First-principles data

DFT-r2SCAN predicts that RbMg4Sb3 (R-3m) has a mean electron mass of 0.30 m_e.
mBEEF predicts that Cl₆PbTl₂ (P3̄m1) has a mean electron mass of 0.87 m_e.